formula, case, method, remark, binding energy offset of the hafnium 4f7/2 photoemission peak from the substrate's own peak [eV]
bare m-HfO2(001) surface, "surface Hf atom (bonded to 6 O, and to O of the adsorbate; 1.0 Å below the adsorbate-free surface's top heavy atom) beside reacted Si(OEt)4 (split into C6H15O3Si (on Hf and O) and C2H5O (on Hf)), coverage 0.95 per nm²", PBEsol ΔSCF on r2SCAN+rVV10 geometries, "its lab check passed, but had no case like this; the surface is metastable, as it has a lower form; other products may be lower; less sure for a transition metal in a compound", -0.14